Relaxed structures from a DFT study of CF2 adsorbed on bare NiO(100)

They can include metastable forms and reference structures, such as a clean host or a free molecule. Learned potentials proposed many of the starting structures, and made any amorphous part.

A slab (CF2Ni48O48), relaxed in r2SCAN+rVV10 with the first 32 atoms held:
99
Lattice="11.7369 0 0 0 11.7369 0 0 0 21" pbc="T T F"
O 1.479 1.464 5
O 4.413 1.464 5
O 7.348 1.464 5
O 10.282 1.464 5
Ni 0.016 2.931 5.016
Ni 2.951 2.931 5.016
Ni 5.885 2.931 5.016
Ni 8.819 2.931 5.016
O 1.479 4.398 5
O 4.413 4.398 5
O 7.348 4.398 5
O 10.282 4.398 5
Ni 0.016 5.865 5.016
Ni 2.951 5.865 5.016
Ni 5.885 5.865 5.016
Ni 8.819 5.865 5.016
O 1.479 7.332 5
O 4.413 7.332 5
O 7.348 7.332 5
O 10.282 7.332 5
Ni 0.016 8.799 5.016
Ni 2.951 8.799 5.016
Ni 5.885 8.799 5.016
Ni 8.819 8.799 5.016
O 1.479 10.266 5
O 4.413 10.266 5
O 7.348 10.266 5
O 10.282 10.266 5
Ni 0.016 11.733 5.016
Ni 2.951 11.733 5.016
Ni 5.885 11.733 5.016
Ni 8.819 11.733 5.016
Ni 1.48 10.286 7.041
O 2.919 11.725 7.028
O 5.866 0.002 7.061
Ni 1.473 1.458 7.062
Ni 4.384 1.452 7.07
Ni 7.33 1.465 7.058
Ni 10.263 1.468 7.052
O 2.937 2.932 7.06
O 5.86 2.926 7.061
O 8.796 2.932 7.056
O 11.726 2.934 7.053
Ni 1.463 4.396 7.054
Ni 4.399 4.395 7.058
Ni 7.33 4.395 7.055
Ni 10.264 4.397 7.057
O 2.931 5.865 7.056
O 5.866 5.862 7.056
O 8.799 5.864 7.055
O 11.729 5.867 7.057
Ni 1.461 7.333 7.064
Ni 4.402 7.328 7.052
Ni 7.332 7.329 7.057
Ni 10.265 7.33 7.055
O 0.019 8.824 7.09
O 2.914 8.808 7.08
O 5.868 8.793 7.053
O 8.801 8.794 7.057
Ni 4.391 10.275 7.064
Ni 7.33 10.265 7.054
Ni 10.263 10.264 7.062
O 0.002 11.717 7.077
O 8.799 11.733 7.056
Ni 11.646 0.05 9.116
O 1.422 1.499 9.086
O 7.322 1.463 9.117
O 10.229 1.478 9.106
Ni 2.907 2.947 9.102
Ni 5.858 2.942 9.11
Ni 8.775 2.933 9.101
Ni 11.713 2.939 9.097
O 1.449 4.402 9.11
O 4.382 4.402 9.117
O 7.315 4.396 9.114
O 10.243 4.398 9.117
Ni 11.712 5.845 9.101
Ni 2.91 5.853 9.1
Ni 5.849 5.859 9.101
Ni 8.77 5.854 9.102
O 1.441 7.315 9.115
O 4.397 7.309 9.105
O 7.317 7.323 9.117
O 10.227 7.306 9.113
Ni 2.972 8.731 9.124
Ni 11.634 8.723 9.144
Ni 5.858 8.796 9.096
Ni 8.761 8.796 9.1
O 4.426 10.242 9.089
O 7.323 10.266 9.11
O 10.231 10.259 9.114
Ni 5.865 11.729 9.103
Ni 8.77 11.732 9.101
O 4.423 1.505 9.152
Ni 3.033 0.101 9.327
O 1.341 10.163 9.313
C 1.924 10.73 10.468
F 2.4 9.632 11.211
F 0.848 11.189 11.238

A slab (CF2Ni48O48), relaxed in r2SCAN+rVV10 with the first 32 atoms held:
99
Lattice="11.7369 0 0 0 11.7369 0 0 0 21" pbc="T T F"
O 1.479 1.464 5
O 4.413 1.464 5
O 7.348 1.464 5
O 10.282 1.464 5
Ni 0.016 2.931 5.016
Ni 2.951 2.931 5.016
Ni 5.885 2.931 5.016
Ni 8.819 2.931 5.016
O 1.479 4.398 5
O 4.413 4.398 5
O 7.348 4.398 5
O 10.282 4.398 5
Ni 0.016 5.865 5.016
Ni 2.951 5.865 5.016
Ni 5.885 5.865 5.016
Ni 8.819 5.865 5.016
O 1.479 7.332 5
O 4.413 7.332 5
O 7.348 7.332 5
O 10.282 7.332 5
Ni 0.016 8.799 5.016
Ni 2.951 8.799 5.016
Ni 5.885 8.799 5.016
Ni 8.819 8.799 5.016
O 1.479 10.266 5
O 4.413 10.266 5
O 7.348 10.266 5
O 10.282 10.266 5
Ni 0.016 11.733 5.016
Ni 2.951 11.733 5.016
Ni 5.885 11.733 5.016
Ni 8.819 11.733 5.016
Ni 10.319 1.399 7.006
O -0.001 2.912 7.043
O 2.929 2.919 7.047
O 8.816 2.922 7.047
O 8.822 8.802 7.045
Ni 10.334 10.345 7.008
Ni 1.417 10.362 7.024
O 8.812 11.732 7.04
Ni 1.413 1.379 7.058
Ni 4.401 1.462 7.056
Ni 7.344 1.463 7.054
O 5.874 2.931 7.053
Ni 1.468 4.383 7.052
Ni 4.4 4.391 7.055
Ni 7.344 4.394 7.054
Ni 10.276 4.387 7.054
O 0.002 5.869 7.056
O 2.935 5.865 7.055
O 5.87 5.864 7.054
O 8.812 5.864 7.054
Ni 1.469 7.343 7.063
Ni 4.4 7.332 7.051
Ni 7.345 7.33 7.055
Ni 10.278 7.342 7.051
O 2.894 8.835 7.082
O 5.875 8.789 7.051
O 0.04 8.861 7.079
Ni 4.401 10.262 7.058
Ni 7.346 10.262 7.051
O 2.909 11.712 7.079
O 5.874 11.732 7.055
Ni 11.713 0.027 8.967
O 1.441 1.451 9.038
O 10.264 1.456 9.035
O 10.272 10.271 9.024
O 4.428 1.486 9.094
O 7.34 1.457 9.107
Ni 2.919 2.917 9.082
Ni 5.868 2.93 9.1
Ni 8.8 2.918 9.079
Ni 11.726 2.917 9.087
O 1.458 4.381 9.105
O 4.392 4.391 9.108
O 7.332 4.393 9.106
O 10.262 4.389 9.109
Ni 2.919 5.842 9.098
Ni 11.729 5.843 9.098
Ni 5.863 5.853 9.097
Ni 8.79 5.854 9.098
O 1.46 7.319 9.108
O 4.401 7.31 9.098
O 7.335 7.324 9.109
O 10.256 7.318 9.099
Ni 2.981 8.74 9.127
Ni 11.674 8.743 9.133
Ni 5.878 8.791 9.095
Ni 8.796 8.806 9.073
O 4.428 10.228 9.078
O 7.343 10.265 9.102
Ni 5.873 11.725 9.099
Ni 8.805 11.728 9.086
Ni 3.019 0.035 9.206
O 1.422 10.172 9.46
C 1.558 10.566 10.842
F 0.299 11.258 11.103
O 2.574 11.252 11.091
F 1.395 9.408 11.578

A slab (CF2Ni48O48, net moment 2 μB), relaxed in r2SCAN+rVV10 with the first 32 atoms held:
99
Lattice="11.7369 0 0 0 11.7369 0 0 0 21" pbc="T T F"
O 1.479 1.464 5
O 4.413 1.464 5
O 7.348 1.464 5
O 10.282 1.464 5
Ni 0.016 2.931 5.016
Ni 2.951 2.931 5.016
Ni 5.885 2.931 5.016
Ni 8.819 2.931 5.016
O 1.479 4.398 5
O 4.413 4.398 5
O 7.348 4.398 5
O 10.282 4.398 5
Ni 0.016 5.865 5.016
Ni 2.951 5.865 5.016
Ni 5.885 5.865 5.016
Ni 8.819 5.865 5.016
O 1.479 7.332 5
O 4.413 7.332 5
O 7.348 7.332 5
O 10.282 7.332 5
Ni 0.016 8.799 5.016
Ni 2.951 8.799 5.016
Ni 5.885 8.799 5.016
Ni 8.819 8.799 5.016
O 1.479 10.266 5
O 4.413 10.266 5
O 7.348 10.266 5
O 10.282 10.266 5
Ni 0.016 11.733 5.016
Ni 2.951 11.733 5.016
Ni 5.885 11.733 5.016
Ni 8.819 11.733 5.016
Ni 10.288 1.488 7.048
O 11.717 2.918 6.989
O 2.917 0.011 7.072
O 8.811 0.009 7.084
O 11.723 0.004 7.079
Ni 1.433 1.502 7.088
Ni 4.39 1.466 7.054
Ni 7.327 1.459 7.058
O 2.936 2.936 7.058
O 5.865 2.933 7.058
O 8.803 2.922 7.077
Ni 1.445 4.38 7.057
Ni 4.397 4.402 7.054
Ni 7.334 4.402 7.051
Ni 10.308 4.37 7.085
O 0.003 5.871 7.058
O 2.935 5.868 7.056
O 5.868 5.867 7.057
O 8.813 5.851 7.071
Ni 1.468 7.331 7.054
Ni 4.398 7.332 7.053
Ni 7.337 7.324 7.058
Ni 10.269 7.325 7.054
O -0.001 8.8 7.057
O 2.933 8.802 7.057
O 5.864 8.797 7.056
O 8.794 8.795 7.058
Ni 1.469 10.268 7.052
Ni 4.39 10.27 7.057
Ni 7.325 10.259 7.052
Ni 10.262 10.264 7.061
O 5.861 11.727 7.057
Ni 2.91 0.017 9.115
O 4.373 1.464 9.117
O 7.276 1.456 9.107
Ni 2.933 2.95 9.097
Ni 5.835 2.93 9.1
Ni 8.713 2.974 9.099
O 1.504 4.447 9.09
O 4.402 4.406 9.116
O 7.318 4.416 9.112
O 10.331 4.375 9.144
Ni 2.936 5.887 9.098
Ni 5.851 5.866 9.1
Ni 8.799 5.86 9.112
Ni 11.735 5.882 9.096
O 1.457 7.348 9.116
O 4.388 7.336 9.116
O 7.322 7.318 9.116
O 10.255 7.318 9.116
Ni 2.916 8.803 9.101
Ni 5.832 8.784 9.1
Ni 8.781 8.764 9.099
Ni 11.715 8.785 9.099
O 7.278 10.223 9.115
O 10.246 10.225 9.11
O 1.468 10.266 9.111
O 4.371 10.268 9.116
Ni 8.668 11.623 9.134
Ni 0.029 11.662 9.108
Ni 5.813 11.731 9.097
O 10.091 1.288 9.229
O 1.435 1.536 9.151
Ni 0.161 3.109 9.585
C 10.692 1.905 10.292
F 11.2 0.868 11.118
F 9.638 2.421 11.096
